DFT results

crystal  system  functional  result
m-zirconium(IV) oxide  Hf–N defect pair (Hf_Zr–N_O), charge state +4, 3-fold coordinated O site, C1 symmetry  HSE06 at r2SCAN's lattice  average distance between the defect N atom and 2 neighboring O atoms 1.344 Å
ferroelectric orthorhombic hafnium(IV) oxide  Mg–N defect pair (Mg_Hf–N_O), charge state +2, 3-fold coordinated O site, C1 symmetry  DFT-r2SCAN  average distance between the defect N atom and 2 neighboring O atoms 1.360 Å; total spin moment m_spin 1 μ_B